Task: estimate the r2SCAN ΔSCF result for a Zn atom (with a share of the trapped electrons; neighbours O at 2.00, 2.02 and 2.09 Å; nearest metal In at 2.70 Å; 4.98 Å from the defect) at interstitial H (charge -1; as a hydroxyl; nearest metals Zn at 2.5 Å, Zn at 2.5 Å, In at 2.7 Å, Ga at 2.7 Å and Zn at 3.2 Å) in a-InGaZnO (In:Ga:Zn = 2:1:3) (remark: not checked against measurements; a learned potential made the glass; it may ionize in a larger cell; metals trap two of the electrons, and in HSE06 such forms are almost never as stable as charge +1; without the cell's charged background, about 0.2 eV higher per unit of positive charge).
Answer: core-level Zn 2p binding-energy shift (relative to its element's mean in the defect-free film) -0.33 eV

Q: What does DFT-LDA give for wurtzite-phase AlN in which phosphorus occupies 4.17% of the anion positions (stress-free, Al48P2N46 cell, uniform polarization reversal through the layered hexagonal structure) (remark: not checked against measurements)?
A: The switching barrier is 255.2 meV per formula unit, the energy of the reversed state relative to the start, with the dopants left in place is 0.0 meV per formula unit and the spontaneous polarization (half the charge switched along c) is 131.7 μC/cm².

Q: What does PBEsol at r2SCAN's lattice give for a defect pair of magnesium substituting for indium and interstitial hydrogen in zincblende InP (F-43m) (charge 0, C3v symmetry, local vibrational mode: the highest of 8, mainly a stretch of P-H) (remark: the cell may be too small)?
A: The harmonic wavenumber (64-site cell, one k-point) is 2370 cm-1.

Task: estimate the rev-vdW-DF2 result for the reaction Si3H8* → SiH3SiH2* + SiH3* on Ru/Si-terminated CsCl-type RuSi(110) precovered with 3.1 PF3 per nm² (0.97 nm² cell) (remark: the saddle has no imaginary mode on a rigid slab; the barrier may be too low, as DFT didn't follow the whole path).
Answer: Si-Si distance in the transition state (breaking bond) 3.62 Å, net Bader charge on the adsorbate in the transition state 0.28 e and zero-point correction to the forward barrier -0.01 eV

Q: What does PBEsol + SOC + Landauer transport give for Mo solute at the Σ9 (221)[1-10] STGB in fcc Ir (substituting for Ir, 2.25 solute atoms per nm²) (remark: the same calculation in r2SCAN missed its lab check on pure metals' clean boundaries; may not be converged)?
A: The specific resistance added to the clean boundary's is 0.1 fΩ m², the specific resistance is 0.771 fΩ m², the mean electron reflection probability is 59.1 % and the Landauer conductance per area is 0.7660 ×10¹⁵ S/m².

Task: estimate the HSE result for a defect pair of lithium substituting for gallium and tin substituting for gallium in alpha-GaN (in its lowest form at each charge) (remark: not checked against measurements).
Answer: relaxation volume (charge 0) 7.9 Å³, slope of the formation energy with tensile biaxial strain in the (001) plane (charge 0) -165 meV/%, slope of the formation energy with tensile strain under uniaxial stress along [100] (charge 0, minimum over orientations) -73 meV/% and slope of the formation energy with tensile strain under uniaxial stress along [100] (charge 0, maximum over orientations) -46 meV/%

Q: What does HSE give for vanadium substituting for tin in tetragonal rutile O<sub>2</sub>Sn (net spin 1 μB at charge +2 and 0 μB at charge +1) (remark: from an extrapolated curve; such values missed their lab check)?
A: The relaxation energy (charge +2, from the geometry of charge +1) is 1.25 eV and the Huang Rhys factor (charge +2, from the geometry of charge +1) is 40.

Task: estimate the rev-vdW-DF2//r2SCAN+rVV10 result for the reaction O(surface) + 1/2 S2(g) → S(surface) + 1/2 O2(g) on initially bare MgO(100), after replacing 5.7 O per nm² by S (1.41 nm² cell) (remark: not checked against measurements; a rebuilt layer, which a real surface needn't reach).
Answer: mean reaction energy (from zero up to this coverage) 2.40 eV

Task: estimate the r2SCAN on HSE06 geometries result for Ga on Al's site next to a vacancy of N in wurtzite AlN (P63mc) (charge 0, spin 1/2, about C1 symmetry, nucleus: N with 4 Al at 1.88 to 1.90 Å, 4.79 Å from the atom with the most spin) (remark: in a test radical the isotropic part was over 25% off the all-electron value).
Answer: isotropic ¹⁴N hyperfine coupling a 18.1 MHz and axial ¹⁴N hyperfine coupling b (A∥ = a + 2b) 1.86 MHz

Task: estimate the G0W0@ωB97X-D3(BJ)//ωB97X-D3(BJ) result for gaseous MoCl4(NMe2) (name: tetrachloro(dimethylamido)molybdenum) (remark: not checked against measurements).
Answer: binding energy of occupied level 13 (counted from the highest, with levels of like energy grouped) 14.2 eV, binding energy of occupied level 14 (counted from the highest, with levels of like energy grouped) 14.6 eV, binding energy of occupied level 15 (counted from the highest, with levels of like energy grouped) 15.2 eV, binding energy of occupied level 16 (counted from the highest, with levels of like energy grouped) 16.8 eV, binding energy of occupied level 17 (counted from the highest, with levels of like energy grouped) 17.0 eV and binding energy of occupied level 18 (counted from the highest, with levels of like energy grouped) 17.3 eV

Q: What does DD-PBE0 on HSE06 geometries give for a defect pair of sulfur substituting for oxygen and sulfur substituting for oxygen in monoclinic HfO<sub>2</sub> (P2<sub>1</sub>/c) (charge -1, spin 1/2, on the O site with 3 Hf at a mean 2.08 Å and the O site with 3 Hf at a mean 2.08 Å, about C1 symmetry, nucleus: Hf with 7 O at 2.04 to 2.28 Å, 3.35 Å from the atom with the most spin) (remark: hardly checked against measurements for such a metal; the orbital term is left out, and may be large; the isotropic part lacks core polarization)?
A: The isotropic ¹⁷⁷Hf hyperfine coupling a is -7.64 MHz and the axial ¹⁷⁷Hf hyperfine coupling b (A∥ = a + 2b) is 1.72 MHz.

Task: estimate the r²SCAN result for an In atom (neighbours O at 2.08, 2.12, 2.13, 2.15 and 2.17 Å; nearest metal Zn at 3.02 Å; 4.37 Å from the defect) at an O vacancy with one H 2.4 Å away (charge 0; as H on metal; the missing O was bonded to 2 In and 2 Zn; the metals nearest to the vacant site are In at 1.8 Å, In at 2.0 Å, In at 2.5 Å, Zn at 2.5 Å and Zn at 2.8 Å) in a-InGaZnO (In:Ga:Zn = 5:1:6) (remark: not checked against measurements; a learned potential made the glass; it may ionize in a larger cell; this method's Ga and In couplings were 30 to 70% too small in two measured radicals; the isotropic part lacks core polarization; this form is never the stable one in HSE06).
Answer: isotropic ¹¹⁵In hyperfine coupling 56.6 MHz, principal ¹¹⁵In hyperfine value (smallest in size) 53.6 MHz, principal ¹¹⁵In hyperfine value (middle in size) 53.8 MHz and principal ¹¹⁵In hyperfine value (largest in size) 62.4 MHz

Q: What does r2SCAN+rVV10 give for ZrCl<sub>4</sub> adsorbate on a substrate-free MoSe<sub>2</sub> monolayer (coverage 0.66 per nm², intact)?
A: The shortest nonbonded distance from adsorbate Zr to surface Se is 3.87 Å and the largest change in Zr-Cl bond length on adsorption is 0.006 Å.

Task: estimate the r2SCAN-D4//ωB97X-D3(BJ) result for the gas-phase protolysis Ga(C2H5)3 + CH3CH2OH → Ga(CH3CH2O)(C2H5)2 + C2H6.
Answer: reaction enthalpy at 298 K -100.9 kJ/mol

Task: estimate the r²SCAN result for N diffusion along the coincidence interface of Rh(111) with N-terminated wurtzite AlN(000-1) (matched at 4:3 surface cells, rotated by 30°, AlN strained by -0.1% and -0.1%) (remark: this method missed its lab check; an idealized interface).
Answer: activation energy including any defect formation (along [-101]) 1.18 eV, activation energy including any defect formation (along [1-21]) 1.18 eV, activation energy in the easiest direction minus the bulk's -0.06 eV and activation energy in the easiest direction minus the bulk's, plus the segregation energy -0.69 eV

Q: What does r2SCAN+rVV10 give for a gain peak (mostly the C-H stretch of CH bonded to two C and Pt) in the infrared difference spectrum (after less before, reacting groups only, field normal to the surface, 20 cm-1 line width) of the step Pt(MeCp)Me3 → Pt(MeCp)Me2* + Me* on Ru(0001), with a quarter layer of O in hcp hollows (2×2) (1.0 nm² cell) (remark: such values missed their lab check in r2SCAN+rVV10; the product may have lower forms)?
A: The harmonic wavenumber is 3232 cm-1.

Task: estimate the r2SCAN+rVV10 result for the etch step *InBr2 + HBr(g) → *InBr2-Br + H (on 1 Br) (HBr splitting its H-Br bond; once the site has reacted with 2 HBr) on adsorbate-free InAs(110) (1.57 nm² cell) (remark: the reference surface relaxed to a lower form; the saddle covers only a later part of the step; the site starts with other ligands than the equation's; charges from the smooth valence density).
Answer: Bader charge of the reacting As atom at the transition state -0.74 e, Bader charge of the reacting In atom at the transition state 1.11 e, Bader charge of the reacting Br atom at the transition state -0.33 e and Bader charge of the reacting H atom at the transition state 0.26 e

Task: estimate the r2SCAN ΔSCF on r2SCAN+rVV10 geometries result for a surface Zn atom (bonded to 3 O, and to N of the adsorbate; 0.1 Å below the adsorbate-free surface's top heavy atom; one of 2 alike) beside the adsorbed product of the step Sn(NMe2)4 → Sn(NMe2)3* + NMe2* on bare w-ZnO(10-10) (coverage 0.75 per nm²) (remark: its lab check passed, but had no case like this; the product may have lower forms).
Answer: core-level Zn 2p3/2 binding-energy shift (relative to the substrate's own line) 0.56 eV, initial-state part of the Zn 2p3/2 shift (relative to the substrate's own line) 0.61 eV and final-state (screening) part of the Zn 2p3/2 shift (relative to the substrate's own line) -0.05 eV

Q: What does LAK on r2SCAN geometries give for AlP (F-43m) with Si on 3.12% of the Al sites (7.6×10²⁰ cm⁻³) (periodic array of neutral dopants, at the undoped r2SCAN lattice, no spin-orbit coupling) (remark: the same calculation in HSE06 missed its lab check)?
A: The calculated change in the band gap (undoped host with as many electrons in jellium) is -0.004 eV, the optical effective mass (undoped host with as many electrons in jellium) is 0.450 m_e and the unscreened plasma energy (undoped host with as many electrons in jellium) is 1.53 eV.

Task: estimate the ωB97M-V/SMD//B3LYP-D4 result for the HF-mediated cleavage, with H<sub>3</sub>PO<sub>4</sub>, of the Si–O bond in the SiO_xN_y cluster Si(NH<sub>2</sub>)<sub>3</sub>–OSiH<sub>3</sub> in aqueous solution (3 further explicit waters, etchant at 1 mol/L, its parts already together, associative path) (remark: this method missed its lab check).
Answer: electronic energy of the third intermediate relative to the separated reactants (adduct) -147.6 kJ/mol, electronic energy of the fourth transition state relative to the separated reactants (Si-O forms and H transfer) -135.0 kJ/mol, electronic energy of the fourth intermediate relative to the separated reactants (adduct) -237.2 kJ/mol, electronic energy of the fifth transition state relative to the separated reactants (Si-O breaks and 2 H transfers) -134.6 kJ/mol and electronic energy of the product complex relative to the separated reactants -172.2 kJ/mol

Task: estimate the HSE result for a defect pair of fluorine substituting for oxygen and magnesium substituting for aluminum in corundum (Al<sub>2</sub>O<sub>3</sub>) (charge +1, spin 1/2, about C1 symmetry, nucleus: O with 3 Al at 1.88 to 2.08 Å and 1 Mg at 2.22 Å, with the most spin) (remark: HSE06, which gave the structure, may spread the hole too far).
Answer: isotropic ¹⁷O hyperfine coupling a -49.9 MHz, axial ¹⁷O hyperfine coupling b (A∥ = a + 2b) -110 MHz, quadrupole coupling eQVzz/h of ¹⁷O -12.0 MHz, field-gradient asymmetry η 0.21, net spin on the atom (in its Voronoi cell) 0.702 electrons and net s spin on the atom (in its PAW sphere) 0.011 electrons

Q: What does RPBE//r2SCAN+rVV10 give for the etch step (*Ge)(*Si)(*SiH)GeF + HF(g) → (*Ge)(*Si)GeF2 + *SiH2 (HF breaking the Ge-Si dimer bond) on hydrogen-passivated Si<sub>0.5</sub>Ge<sub>0.5</sub>(100)-2×1 surface with a single H bonded to every dimer atom (at the Ge that starts bonded to F at 1.77, Si at 2.40, Si at 2.46 and Ge at 2.44 Å, whose 2.46 Å bond breaks, 1.22 nm² cell) (remark: not checked against measurements; one random arrangement of the alloy)?
A: The adsorption energy before reaction (negative if bound) is -0.19 eV and the reaction energy (from the separated reactants to the product) is -0.27 eV.

Task: estimate the r2SCAN+rVV10//rev-vdW-DF2 result for the decomposition of adsorbed SiHF to adsorbed SiF and adsorbed H on silicon-terminated HfSi(210) (indexed with b < c < a) (remark: the same calculation in rev-vdW-DF2 missed its lab check).
Answer: activation barrier from the adsorbed reactant 0.62 eV

Task: estimate the HSE06 on r2SCAN geometries result for an O atom (bonded to 1 In, 1 Ga and 1 Zn; 3.64 Å from the defect) at interstitial H (charge +1; as a hydroxyl; nearest metals Zn at 2.4 Å, In at 2.5 Å, Zn at 2.5 Å, In at 2.6 Å and Zn at 2.7 Å) in a-InGaZnO (In:Ga:Zn = 1:1:4) (remark: such values missed their lab check; a learned potential made the glass; includes a lasting rearrangement of the glass).
Answer: quadrupole coupling C_Q of ¹⁷O 2.59 MHz

Q: What does LAK with a full core hole on r2SCAN geometries give for an O atom (neighbours Ga at 1.82 Å (which has 4 O), Ga at 1.96 Å (4 O), Zn at 2.07 Å (6 O)) in Ga-Zn-O in the amorphous phase (Ga:Zn at. ratio 5:1) (defect-free, quenched sample 6, 1 eV broadening, energy scale calibrated to ZnO's measured peak) (remark: such values missed their lab check; a learned potential made the glass)?
A: The onset of the O K-edge absorption (where the cross-section reaches 0.25 Mb) is 531.75 eV, the centroid of the O K-edge absorption (over 528 to 548 eV) is 538.56 eV, the peak energy of the O K-edge absorption (1st of 2 peaks) is 533.3 eV and the peak energy of the O K-edge absorption (2nd of 2 peaks) is 541.3 eV.

Q: What does RPBE give for a single Co adatom on the Al(111) surface alloy with 25 at.% Si in the outermost layer (remark: not checked against measurements; the adatom is metastable, as it's lower once it enters or rearranges the surface; it's partly embedded in the top layer; the added element's arrangement is assumed)?
A: The hopping diffusion barrier in the easiest direction is 1.220 eV and the barrier for exchange with a surface atom is 0.020 eV.

Q: What does r2SCAN+rVV10//rev-vdW-DF2 give for AlH(CH<sub>3</sub>)<sub>2</sub> on Al/Sc-terminated Al<sub>3</sub>Sc(111) with preadsorbed acac (2.5 nm⁻²) (2.03 nm² cell, acac: acetylacetonate) (remark: the same calculation in rev-vdW-DF2 missed its lab check on clean surfaces; an adsorbed state may be short-lived; the clean surface's cell may differ in width)?
A: The change in adsorption energy from the clean surface (positive if weaker) is 0.54 eV.

Task: estimate the r2SCAN+rVV10 result for the band of the symmetric Si-N stretch of NH bonded to two Si (mixed with the rock of CH3 bonded to Si; symmetric Si-C stretch of CH3 bonded to Si; one mode per cell) at the reacting site after the step N-H* + SiMe3Cl → N-SiMe2Cl* + CH4 on β-Si<sub>3</sub>N<sub>4</sub>(0001) (NH<sub>2</sub>: 6.0 nm⁻², NH: 6.0 nm⁻²) (1.5 nm² cell) (remark: such values missed their lab check in r2SCAN+rVV10; the product may have lower forms; less sure, as it couples to atoms that were held).
Answer: harmonic wavenumber 721 cm-1

Task: estimate the r²SCAN result for magnesium diffusion via vacancies in tetragonal MoSi<sub>2</sub> (I4/mmm) (on Si's site, paired with a vacancy of Si).
Answer: Bader charge of Mg (at the transition state) 1.58 e, magnetic moment of Mg (at the transition state) 0 μB, relaxation volume (at the transition state) 4.6 Å³, shortest Mg-Si distance (at the transition state) 2.58 Å and shortest Mg-Mo distance (at the transition state) 2.69 Å

Task: estimate the rev-vdW-DF2 result for the band of the antisymmetric C-H stretch of CH3 bonded to Al (4 modes per cell) at the reacting site before the step AlMe2* → AlMe* + Me* (earlier: AlMe3 monomer dissociates at its bond to Me) on clean amorphous InGaZnO<sub>4</sub> surface (1.2 nm² cell) (remark: one small patch, and a learned potential made the glass).
Answer: mean length of the stretching bonds 1.106 Å

Task: estimate the rev-vdW-DF2 result for a bilayer of GaSe-type GaInTe2 (Te-Ga-In-Te from the bottom) midway between AbbA BaaB and AbbA CbbC stacking (sites lettered from the bottom, anions in capitals) (remark: not checked against measurements; sensitive to the choice of valence shells).
Answer: energy relative to AbbA BaaB stacking 18.60 meV per unit cell and interlayer spacing between the facing atomic planes 3.470 Å

Q: What does transition-state theory on r2SCAN+rVV10 give for an individual In atom on the (100) surface of Pt (remark: this method missed its lab check on barriers)?
A: The rate per path of hopping in the easiest direction (25 °C) is 10 s⁻¹, the rate per path of hopping in the easiest direction (100 °C) is 2200 s⁻¹, the rate per path of hopping in the easiest direction (250 °C) is 1e+06 s⁻¹ and the rate per path of hopping in the easiest direction (400 °C) is 3.1e+07 s⁻¹.